Calculated properties

According to PET-MAD-S 1.6 (machine-learned potential), a 2D slab of PdTa2S2Se4 (C2/m) (1 layer) (remark: doubtful: it includes the strain energy of another functional's geometry) has a formation energy per atom of -0.8 eV atom⁻¹.
According to r²SCAN, the (11-20) facet of ZnHgSTe (P3m1) (4.3 Å film) has a mean nearest-neighbour distance of 2.383 Å, a distance between the top and bottom atomic planes of the slab of 2.741 Å and a separation of the closest pair of atoms of 2.249 Å.